Simulation summary

Task: estimate the HSE06@PBE result for Hf2SiGeO8 (space group I-4).
Answer: computed minimum direct band gap 6.725 eV

Q: What does MACE-MPA-0 (machine-learned potential) give for lead zirconium tin oxide (Pb2ZrSnO6) (space group Amm2) ((001) biaxial strain, ε = +2%)?
A: The V/N is 15.1 Å³ per atom.